Computed values

With r2SCAN, we obtain for a K-for-C substitution (KC) in C1 N4 Si2 (space group Aea2, No. 41) (remark: this charge state isn't settled) a nearest-neighbour K–N distance, charge state -1 of 2.52 Å, a K dopant offset from the lattice site at q = -1 of 2.42 Å, a nearest-neighbour K–N distance, charge state -2 of 2.57 Å and a K dopant offset from the lattice site at q = -2 of 1.56 Å.